DFT results

Q: What does PBEsol give for the band of the bend of OH bonded to Hf (mixed with the torsion of OH bonded to Si; Hf-O stretch of OH bonded to Hf; one mode per cell) at the reacting site after the step Hf-O-H* + HfCl4 → Hf-O-HfCl3* + HCl (earlier: HfCl4 binds at O-H and loses Cl as HCl, then H2O replaces the grafted group's Cl with OH, releasing HCl (three times)) on alpha-cristobalite SiO2 (101) surface carrying 4.9 × 10¹⁴ single silanols/cm² (1.6 nm² per periodic cell) (remark: not checked against measurements; the product may have lower forms; rough, from few k-points)?
A: The infrared intensity (per cell, summed over both in-plane directions) is 77 km/mol.

Q: What does PBEsol give for the band of the rock of CH3 bonded to C (mixed with the rock of CH2 bonded to two C; rock of CH2 bonded to C and Si; the 3rd highest in wavenumber of 3 such; one mode per cell) at the reacting site after the step Si-H* + Si(nPr)Cl3 → Si-Si(nPr)Cl2* + HCl on H-saturated Si(100)-2×1 (two H per dimer, one on each Si) (1.2 nm² per periodic cell) (remark: not checked against measurements; the product may have lower forms)?
A: The infrared intensity (per cell, field normal to the surface) is 0.4 km/mol.